DFT results

Task: estimate the PBE+D3(BJ) result for AlAs3Ga6Sb4 [R3m].
Answer: density of states within about 0.4 eV of the Fermi energy 0.053 states/eV per atom

Task: estimate the PBE result for Al2AsGa4N8Y [I-4m2].
Answer: density of states within about 0.4 eV of the Fermi energy 0.058 states/eV per atom

Task: estimate the AM05 result for Mn4Ni3Pd [Im-3m] (ε_biax = +3% in the (111) plane).
Answer: density of states within about 0.4 eV of the Fermi energy 0.798 states/eV per atom and largest local spin magnetic moment μ_spin 3.471 Bohr magnetons

Q: What does LDA give for Na7Pt4Sb [R3m] (in the Pt4Bi7Sb lattice)?
A: The density of states within about 0.4 eV of the Fermi energy is 0.317 states/eV per atom.

Task: estimate the PBE result for Nb4S3Se5 [P3m1] (ε_biax = -1.5% in the (0001) plane) (remark: doubtful: the average over energy may be far from the value at the Fermi level itself, and can even change the other way).
Answer: density of states within about 0.4 eV of the Fermi energy 0.689 states/eV per atom

Q: What does rev-vdW-DF2 give for Ag2Au3Pd4Sn3 [P-3m1] (ε_biax = -1.2% in the (11-20) plane)?
A: The density of states within about 0.4 eV of the Fermi energy is 0.402 states/eV per atom.

Task: estimate the LDA result for silver sulfide [P43212].
Answer: density of states within about 0.4 eV of the Fermi energy 0.152 states/eV per atom and maximum phonon frequency at Γ (simulation cell) 305.0 1/cm

Task: estimate the PBE result for CrHf3N7Nb3 [Cm] (ε_biax = -1.5% in the (010) plane).
Answer: density of states within about 0.4 eV of the Fermi energy 0.302 states/eV per atom

Task: estimate the PBE result for HfSi8Ti7 [Pm] (ε_biax = -4.5% in the (001) plane).
Answer: density of states within about 0.4 eV of the Fermi energy 0.417 states/eV per atom

Q: What does PBE+D3(BJ) give for Zr2SSe2Te [P3m1] (+2% uniaxial strain along [1-100], other dimensions held)?
A: The density of states within about 0.4 eV of the Fermi energy is 0.443 states/eV per atom, the energy difference ΔE with respect to the unstrained lattice is 2.873 meV atom⁻¹ and the σ (uniaxial, tension positive) is 1.945 GPa.

Q: What does revPBE give for La438 [I4/mmm] (+2% equibiaxial strain in (001), other strain components zero) (remark: doubtful)?
A: The density of states within about 0.4 eV of the Fermi energy is 0.325 states/eV per atom.

Task: estimate the r2SCAN result for C3Ge4Si4Sn3 [R3m] (pressurized to 4 GPa).
Answer: density of states within about 0.4 eV of the Fermi energy 0.267 states/eV per atom

Q: What does r2SCAN give for Fe8ReW3 [P3m1]?
A: The density of states within about 0.4 eV of the Fermi energy is 0.918 states/eV per atom, the spin polarization near the Fermi level is -14.49 % and the largest local spin magnetic moment μ_spin is 2.516 Bohr magnetons.

Q: What does r2SCAN give for Si4TiZr [Pmmn] (ε_biax = +3% in the (010) plane)?
A: The density of states within about 0.4 eV of the Fermi energy is 0.273 states/eV per atom, the energy difference ΔE with respect to the unstrained lattice is 20.78 meV atom⁻¹ and the average of the two in-plane principal stresses (tension taken as positive) is 6.997 GPa.

Q: What does PBE give for CrVO4-type iron phosphate (+2% equibiaxial strain in (001), other strain components zero) (remark: doubtful: the average over energy may be far from the value at the Fermi level itself, and can even change the other way)?
A: The density of states within about 0.4 eV of the Fermi energy is 0.214 states/eV per atom and the spin polarization near the Fermi level is -14.56 %.

Q: What does PBEsol give for Au12SbSn3 [Pmm2]?
A: The density of states within about 0.4 eV of the Fermi energy is 0.285 states/eV per atom.

Task: estimate the PBE result for CSiZr4 [Imma] (ε_biax = +0.8% in the (001) plane).
Answer: density of states within about 0.4 eV of the Fermi energy 0.641 states/eV per atom

Task: estimate the PBEsol result for NbS8VW [Cm].
Answer: density of states within about 0.4 eV of the Fermi energy 0.294 states/eV per atom

Task: estimate the WC result for F5O7V6 [Amm2] (ordered Amm2 structure with 60% unlike-atom pairs).
Answer: density of states within about 0.4 eV of the Fermi energy 0.496 states/eV per atom, spin polarization near the Fermi level 98.60 % and largest local spin magnetic moment μ_spin 2.020 Bohr magnetons

Task: estimate the PBEsol result for Al7Cu4Ga [R3m].
Answer: density of states within about 0.4 eV of the Fermi energy 0.281 states/eV per atom

Q: What does r²SCAN+rVV10 give for Hf2N7Ti3Zr2 [R3m]?
A: The density of states within about 0.4 eV of the Fermi energy is 0.335 states/eV per atom.

Task: estimate the PBE result for Cr2WMoN4 [P3m1] (-1.2% biaxial strain in the (0001) plane) (remark: doubtful).
Answer: density of states within about 0.4 eV of the Fermi energy 0.583 states/eV per atom

Task: estimate the PBEsol result for Nb2TaCo3 [Cm].
Answer: density of states within about 0.4 eV of the Fermi energy 1.028 states/eV per atom

Task: estimate the PBE result for Ti6NbN7 [R-3m].
Answer: density of states within about 0.4 eV of the Fermi energy 0.434 states/eV per atom, Voigt–Reuss–Hill shear modulus 180.3 GPa, isotropic Young's modulus in the Voigt–Reuss–Hill (VRH) scheme 445.6 GPa, stiffness matrix element C11 509.9 GPa, stiffness matrix element C12 148.9 GPa and stiffness matrix element C13 181.8 GPa

Task: estimate the PBE result for tin [Imma].
Answer: density of states within about 0.4 eV of the Fermi energy 0.516 states/eV per atom

Task: estimate the r²SCAN+rVV10 result for NbS8W3 [Pmm2] (in the NbW3Se8 lattice).
Answer: density of states within about 0.4 eV of the Fermi energy 0.239 states/eV per atom

Task: estimate the PBE result for Co8MoNb3 [P-4m2] (pressurized to 6 GPa).
Answer: density of states within about 0.4 eV of the Fermi energy 1.602 states/eV per atom

Q: What does PBE give for La2ScTl9 [P-3m1]?
A: The density of states within about 0.4 eV of the Fermi energy is 0.528 states/eV per atom.

Task: estimate the PBE+D3(BJ) result for Mo2ReS8W [P3m1].
Answer: density of states within about 0.4 eV of the Fermi energy 0.254 states/eV per atom, spin polarization near the Fermi level 11.06 % and largest local spin magnetic moment μ_spin 0.245 Bohr magnetons

Task: estimate the PBE result for C2TaZr [R-3m].
Answer: density of states within about 0.4 eV of the Fermi energy 0.272 states/eV per atom and energy relative to the P-3m1 ordering -44.26 meV atom⁻¹

Q: What does LDA give for Cu2AsCl [P-6m2] (at 2 GPa)?
A: The density of states within about 0.4 eV of the Fermi energy is 0.278 states/eV per atom.

Q: What does PBEsol give for InAuS [Pma2]?
A: The density of states within about 0.4 eV of the Fermi energy is 0.155 states/eV per atom.